BiSbTe₃ (P2/m), La_Sb defect, ordered alloy by DD-RSH-CAM => distance from the La atom to its nearest neighbour, Te (charge 0) 3.20 Å, displacement of the La atom from the lattice site (charge 0) 0.04 Å